First-principles data

When a neutral missing Na atom in cubic Laves phase Au$_{2}$Na (sodium-rich, 24 atoms/cell) is calculated with r²SCAN, the E$_{form}$ is 1.5 eV.

We ran r²SCAN on a neutral Ti vacancy in HfTi2Si3C6 (space group P31m) (36-atom cell, from the pure elements) and found that its E$_{form}$ is 7.9 eV.